At the HSE06 level, Ti$_2$NbCu$_{12}$ (I4/m) shows a density of states N(E) averaged over approximately E$_F$ ± 0.4 eV of 0.461 states/eV per atom.
At the PBEsol level, ZnPbHg$_6$Te$_8$ (Pm) shows a density of states N(E) averaged over approximately E$_F$ ± 0.4 eV of 0.135 states/eV per atom.
According to vdW-DF2, TaFeN$_4$ (P2$_1$2$_1$2) has a density of states N(E) averaged over approximately E$_F$ ± 0.4 eV of 0.505 states/eV per atom.
At the PBEsol level, Ge2Si11C (Imm2) (+2.4% biaxial strain in the (100) plane, other dimensions held) shows a density of states N(E) averaged over approximately E$_F$ ± 0.4 eV of 0.080 states/eV per atom, a total energy per atom referenced to zero strain of 15.13 meV atom⁻¹ and a mean in-plane stress (negative in compression) of 5.145 GPa.
According to vdW-DF-cx, Fe$_3$CoPtNi$_7$ (Pmm2) has a density of states N(E) averaged over approximately E$_F$ ± 0.4 eV of 0.862 states/eV per atom, a spin polarization ratio near the Fermi energy of -55.68 % and a largest atomic spin magnetic moment of 2.871 μB.
According to PBEsol, Ti$_3$O (R32) (under 8 GPa) has a density of states N(E) averaged over approximately E$_F$ ± 0.4 eV of 0.687 states/eV per atom.
According to TASK, Ni$_2$Au$_3$CuSn$_6$ (P$\bar{3}$1c) has a density of states N(E) averaged over approximately E$_F$ ± 0.4 eV of 0.357 states/eV per atom.
At the HSE06 level, Co2As (I4/mmm) (remark: doubtful) shows a density of states N(E) averaged over approximately E$_F$ ± 0.4 eV of 0.325 states/eV per atom.